DFT results

According to rev-vdW-DF2, H diffusion into the Al/Rh-terminated RhAl(110) surface (10.6 hydrogen adatoms per square nanometer (8 per cell), all left on the surface but the most weakly bound, which moves from its best surface site to its best buried site no deeper than 2.15 Å) (remark: not checked against measurements) has an overall activation barrier E<sub>a</sub> (not ZPE-corrected) of 1.11 eV. According to r²SCAN, H diffusing interstitially in cubic Mo<sub>3</sub>Si (Pm-3n) (at the top of the highest barrier on the 3D diffusion pathway, 1 Si and 2 Mo neighboring H) (remark: rough, from a coarse k-mesh) has a relaxation volume ΔV<sub>rel</sub> of 3.1 Å^3. According to r2SCAN+rVV10//rev-vdW-DF2, Al(CH3CH(CH2)CH3)(N(CH3)2) adsorbed on Al-terminated Al3Ti(110) (remark: the same calculation in rev-vdW-DF2 missed its lab check) has a ΔE<sub>f</sub> [Al(s), CH<sub>4</sub>(g), NH<sub>3</sub>(g), H<sub>2</sub>(g) reference] of 2.75 eV. At the rev-vdW-DF2//r2SCAN+rVV10 level, Hf(NMe2)4 adsorbed on bare hexagonal La2O3(0001) (coverage 0.83 × 10¹⁴ cm⁻², molecular state) (remark: not checked against measurements) shows an E<sub>ads</sub> (negative for stable adsorption) of -2.14 eV. At the r2SCAN ΔSCF level, the F-P pair (F<sub>i</sub>–P<sub>N</sub>) in wurtzite GaN (P6<sub>3</sub>mc) (charge -1, atom: P with 4 Ga at 2.15 to 2.25 Å and 1 F at 2.37 Å, part of the defect) (remark: such values missed their lab check, which had only other elements) shows a P 2p core-level binding energy shift relative to substitutional P on the Ga site in charge state +2 of -6.74 eV, an initial-state component of the P 2p XPS chemical shift, referenced to phosphorus substituting for gallium in the +2 charge state of -6.25 eV and a final-state component of the P 2p CLS (vs. P_Ga with q = +2) of -0.49 eV. According to HSE06 (partly with r2SCAN force constants) + T-matrix and Boltzmann transport, Ni at the C position (Ni<sub>C</sub>) in 4H-CSi (1×10²⁰ cm⁻³ neutral defects on carbon k sites in 4H) (remark: the same calculation in r2SCAN missed its lab check; from a small supercell, whose images affect the defect strongly) has an average inverse phonon lifetime due to defects at 2 THz of 3.7 ns⁻¹, an average inverse phonon lifetime due to defects at 3 THz of 40 ns⁻¹, an average inverse phonon lifetime due to defects at 4 THz of 460 ns⁻¹, an average inverse phonon lifetime due to defects at 6 THz of 280 ns⁻¹, an average inverse phonon lifetime due to defects at 8 THz of 170 ns⁻¹ and an average inverse phonon lifetime due to defects at 12 THz of 150 ns⁻¹. At the HSE06 on r2SCAN geometries level, a Ga atom (with a share of the trapped electrons; neighbours O at 1.82, 1.85 and 1.89 Å; nearest metal In at 2.89 Å; 1.63 Å from the defect) at an O vacancy (charge 0; the missing O was bonded to 2 In and 1 Ga; nearest metals Ga at 1.6 Å, In at 1.7 Å, In at 2.2 Å, Zn at 3.8 Å and In at 3.9 Å) in amorphous In-Ga-Zn oxide (In:Ga:Zn = 2:1:1) (remark: such values missed their lab check; a learned potential made the glass) shows a NQCC C_Q for Ga-71 of 17.0 MHz and an asymmetry η<sub>Q</sub> of the quadrupole coupling tensor of 0.67. At the DD-PBE0 + transition-state theory with r2SCAN prefactors level, single hydrogen atom at an oxygen vacancy site in amorphous In-Ga-Zn oxide, cation ratio In:Ga:Zn = 1:4:1 (site mean) (remark: a learned potential made the glass; not checked against measurements) shows a log10(k/s⁻¹) of the lowest-barrier metal-to-metal H hop at 100 °C, q = +1 of -13.9, a log10(k/s⁻¹) of the lowest-barrier metal-to-metal H hop at 250 °C, q = +1 of -6.0 and a log10(k/s⁻¹) of the lowest-barrier metal-to-metal H hop at 400 °C, q = +1 of -1.7. At the PBE0-D3(BJ)//ωB97X-D3(BJ) level, the gas-phase ligand exchange Al(CH3CH(CH3)O)(CH3)2 + SiH2Cl2 → Al(CH3)2Cl + SiH2ClOCH(CH3)2 (remark: not checked against measurements) shows a heat of reaction ΔH at 298 K of -44.0 kJ mol⁻¹. According to r2SCAN+rVV10//rev-vdW-DF2, the reaction of adsorbed MoCl<sub>4</sub> with adsorbed AlH<sub>2</sub> to form adsorbed AlH<sub>2</sub>Cl and MoCl<sub>3</sub> on Mo(110) (remark: the same calculation in rev-vdW-DF2 missed its lab check; only an estimate, as no saddle converged) has an E<sub>act</sub> vs. separately adsorbed reactants of 0.80 eV. According to scalar-relativistic CCSD(T), the barium–platinum neutral-atom pair in isolation (lowest electronic state found, relative to the separated-atom limit) (remark: not checked against measurements) has an interaction energy at a separation of 1.1 Å of 214.7 eV. According to PBEsol on rescaled r2SCAN geometries, an isolated [100] nanowire with a diameter of 0.57 nm, made of cubic Au (Fm-3m) (6 atoms per period) (remark: not checked against measurements; partly reconstructed from the ideal cut) has a per-atom excess energy E<sub>exc</sub> vs. bulk (0 K) of 1.020 eV/atom and an excess energy per unit nominal surface area at 0 K of 1.35 J/m2.